* Co2P-type MnFeP: DFT-r2SCAN enthalpy of formation -0.50 eV atom⁻¹
* CaCu2In in Pmma: DFT-r2SCAN crystallographic density D_x 6.12 g cm⁻³, formation energy with respect to competing phases 28 meV per atom, cohesive energy of the solid 3.35 eV atom⁻¹, electronic density of states at the Fermi level N(E_F) 0.39 per eV per atom
* Li3MoO4 in Pmmn: Boltzmann equation in r2SCAN (remark: without scattering by electrons or spins) lattice thermal conductivity anisotropy ratio κ_max/κ_min at 300 K (BTE, r2SCAN) 3.56, κ_lat along the lowest-conductivity axis (T = 300 K, BTE, r²SCAN) 5.69 W/(m·K), average lattice thermal conductivity at 300 K (r2SCAN) 11.08 W/(m·K)
* CaDyScSe4 in Pnma: r2SCAN, quasi-harmonic to first order direction-averaged linear expansion coefficient α_L(300 K) computed with the r2SCAN functional 12.3 10⁻⁶/K, average linear thermal expansion coefficient from 300 to 1000 K calculated with r2SCAN 12.8 10⁻⁶/K, thermodynamic Gruneisen parameter γ_th at T = 300 K from the r2SCAN meta-GGA 1.402, isochoric temperature derivative of pressure at 300 K from r2SCAN 2.18 MPa/K
* CaRhBe in P4/nmm: r2SCAN with the coupling to phonons Sommerfeld constant from r2SCAN with any spin-orbit coupling correction included 2.57 mJ/(mol K²)
* full-Heusler Co2MnGe, j: 0.0, double counting: fixed, bands: r2scan, kelvin: 600: r2SCAN+DMFT at 600 K with J = 0 eV and a fixed double counting (remark: with mostly assumed scattering) electronic contribution to the thermal conductivity of the paramagnetic phase at 600 K (DMFT) 20.9 W/(m·K)
* MgZnS2 in P-4m2: B3LYP magnetic moment 0.00 μB per atom
* magnesium chromite (MgCr2O4) in Fd-3m: Boltzmann equation in r2SCAN (remark: without scattering by spins) lattice thermal conductivity anisotropy ratio κ_max/κ_min at 300 K (BTE, r2SCAN) 1.00, κ_lat along the lowest-conductivity axis (T = 300 K, BTE, r²SCAN) 55.05 W/(m·K), average lattice thermal conductivity at 300 K (r2SCAN) 55.05 W/(m·K)
* Fe3Co7(101) slab in C2/m: DFT-r2SCAN electron work function 4.85 eV
* ScSbS3 in Pnma, temperature: 900, bands: hse06, carriers: holes, doping: 19: AMSET without the carriers' screening of phonons (r2SCAN's bands fitted to HSE06's, with spin-orbit coupling) μ_p at 900 K from AMSET 2 cm²/(V s), second-best-axis μ_p at 900 K computed with AMSET 2 cm²/(V s), relative contribution of polar optical phonons to hole scattering in the pure crystal at 900 K 97 %, polar optical phonon scattering rate of holes in the pure crystal at 900 K 520.8 per ps, hole mobility at p = 10¹⁹ cm⁻³ and 900 K (AMSET) 2 cm²/(V s), AMSET electrical conductivity at 900 K for a hole concentration of 10¹⁹ cm⁻³ 3 S/cm
* TiSn9O20 in C2/m: strained cells' levels (r2SCAN, without spin-orbit coupling) deformation potential constant for holes 1.5 eV
* Ba2La4CuPtO10 in Cmmm: r2SCAN+U (remark: the magnetic order is undecided) magnetic moment 0.06 μB per atom
* ZrPd6Cu in P4/mmm: DFT-r2SCAN magnetic moment 0.00 μB per atom
* MnSb2 in I4/mcm: DFT-PBEsol phonon-limited current spin polarization P, maximized over direction 0.00 %, magnitude of the mean spin polarization P of the phonon-limited conductivity 0.00 %, e-ph-limited resistivity at 300 K, minimised over current direction 61.97 μΩ·cm
* Ag2P3 in C2/m: r2SCAN, harmonic lowest Γ-point optical phonon frequency (r2SCAN, negative if imaginary) 38 cm-1, r2SCAN frequency of the highest-lying Γ phonon before the LO-TO correction 468 cm-1, minimum r2SCAN phonon frequency at cell-doubling zone-boundary points (negative if imaginary) -4 cm-1, phonon cutoff frequency from r2SCAN 474 cm-1
* AgZn2GaS4 in I-42m: DFT-r2SCAN enthalpy of formation -0.80 eV atom⁻¹